DFT results

crystal & symmetry & case & method & remark & result \\
\hline
oxidative attack of aqueous ClO⁻ on the Si–Ge bond of the SiH2(OH)–GeH3 cluster model of SiGe & - & 3 further explicit waters, etchant at 1 mol/L, an alternative to the lowest path found, multistep oxidation & r2SCAN-D4/SMD//B3LYP-D4 & this method missed its lab check; only the oxidant's O transfer was searched, and its Cl transfer may be much faster; ωB97M-V's barriers for Ge and SiGe are far above those from measured etch rates & Gibbs energy barrier at 25 °C (largest rise from the reactants or any minimum reached first) 32.4 kJ/mol \\
perovskite BaTiO3/BaSnO3 (110) superlattice & - & 3 and 1 cation planes in turn, stress-free, space group Pmm2 & DFT (PBEsol) & not checked against measurements & lowest zone-center optical phonon (40-atom cell, no LO-TO splitting) 74 cm-1; highest zone-center optical phonon (40-atom cell, no LO-TO splitting) 767 cm-1 \\
reaction AlH(CH3)2* → AlH(CH3)* + CH3* on Al-terminated RuAl(100) precovered with 2.5 Me-amd per nm² & - & 1.61 nm² cell, Me-amd: N,N'-dimethylacetamidinate & rev-vdW-DF2 & this method puts whole depositions too far uphill & reaction energy (each species adsorbed separately) 0.08 eV \\
lead adatom on copper (100) & - & - & r2SCAN+rVV10 & - & distance to the nearest Cu atom (at the easiest hop's saddle) 2.55 Å; height above the clean surface's outermost atom (at the easiest hop's saddle) 2.10 Å; Bader charge (at the easiest hop's saddle) 0.33 e; magnitude of its Hirshfeld spin moment (at the easiest hop's saddle) 0.00 μB \\
CO* → C* + O* over Ni–Si-terminated NiSi(111) bearing 8.6 CO per nm² & - & 1.16 nm² cell & optB88-vdW//rev-vdW-DF2 & the same calculation in rev-vdW-DF2 missed its lab check on clean surfaces' barriers; the barrier may be far too high, as the path may not begin at the reactant's lowest pose; the surface itself rearranges; the layer rearranges into a higher form than its reference, and a lower one may exist & energy of the transition state relative to the gas-phase reactant 0.96 eV; energy of the transition state less that on the clean surface, both relative to the gas 1.00 eV \\
CF2C(O)CHC(CF3)O* → CF3C(O)CHC(CF)O* + F* step on a η2-CuAl(001) slab with Al/Cu termination, Miller indices referred to axes b < c < a & - & - & harmonic transition-state theory on r2SCAN+rVV10//rev-vdW-DF2 & the same calculation in rev-vdW-DF2 missed its lab check on barriers; no saddle, as the path falls straight to the products & log10 of the forward rate constant in s⁻¹ (200 °C) 12.0; log10 of the forward rate constant in s⁻¹ (300 °C) 12.1; log10 of the forward rate constant in s⁻¹ (400 °C) 12.2; log10 of the backward rate constant in s⁻¹ (300 °C, per site at unit coverages) -3.8 \\
bare Ge(100), with buckled dimers (p(2×2)) & - & reaction AlMe2* → AlMe* + Me* (further dissociation; following AlMe3 → AlMe2* + Me*; the grafted Al is bonded to two Ge of the surface), 1.28 nm² cell & transition-state theory on r2SCAN+rVV10 & not checked against measurements & log10 of the rate constant of crossing the barrier in s⁻¹ (100 °C) 1.8; log10 of the rate constant of crossing the barrier in s⁻¹ (200 °C) 4.0; log10 of the rate constant of crossing the barrier in s⁻¹ (300 °C) 5.4; log10 of the rate constant of crossing the barrier in s⁻¹ (400 °C) 6.4 \\
bare rutile SnO2(110) & - & ordered monolayer of the sulfonic acid C8H18O3S (R-SO3H → RSO3* + H*, R = octyl, H* on a surface anion), 4.66 molecules per nm², 2 per cell & optB88-vdW on rev-vdW-DF2 geometries & this kind of calculation missed its lab check; sensitive to the slab's thickness; such changes were mostly too negative; not every molecule is bonded to the surface & change in work function on coating (the step in the vacuum level, with no band bending) -0.77 eV \\
two-HF pathway for Si–O cleavage in the Si(OSiH3)(OH)2-OH model of SiO2 in aqueous solution & - & 3 further explicit waters, etchant at 1 mol/L, its parts already together, associative path & LC-ωPBE-D3(BJ)/SMD//B3LYP-D4 & this method missed its lab check & Gibbs energy of the reactant complex relative to the separated reactants (25 °C) 25.7 kJ/mol; Gibbs energy of the first transition state relative to the separated reactants (Si-F forms and H transfer, 25 °C) 62.3 kJ/mol; Gibbs energy of the first intermediate relative to the separated reactants (adduct, 25 °C) 42.8 kJ/mol; Gibbs energy of the second transition state relative to the separated reactants (3 H transfers, 25 °C) 45.6 kJ/mol; Gibbs energy of the second intermediate relative to the separated reactants (adduct, 25 °C) 22.5 kJ/mol; Gibbs energy of the third intermediate relative to the separated reactants (adduct, 25 °C) 28.8 kJ/mol \\
rutile GeO2 & P42/mnm & Cr on Ge's site, charge +1, spin 1/2, about D2h symmetry, nucleus: Ge with 6 O at 1.86 to 1.92 Å, 3.44 Å from the atom with the most spin, mean of 4 alike & r2SCAN on HSE06 geometries & the isotropic part lacks core polarization & isotropic ⁷³Ge hyperfine coupling a -2.05 MHz; axial ⁷³Ge hyperfine coupling b (A∥ = a + 2b) -0.12 MHz \\
Al(CH2CHCH2)(C2H5)2 adsorbed on Al-terminated Ni2Al3(10-11) & - & - & rev-vdW-DF2 & this method missed its lab check on binding energies & harmonic free energy of adsorption at 10 Pa (200 °C) -0.89 eV; harmonic free energy of adsorption at 10 Pa (300 °C) -0.58 eV; harmonic free energy of adsorption at 10 Pa (400 °C) -0.28 eV \\
interstitial Re in amorphous Mo2C & - & relaxed from the largest voids, mean over sites & RPBE on r2SCAN geometries & the same calculation in r2SCAN missed its lab check; a learned potential made the glass; other atoms move most in some hops; single hops understate the barrier to diffusion & barrier of the easiest single hop 1.97 eV; solution energy at the easiest hop's saddle (against bulk Re) 3.23 eV \\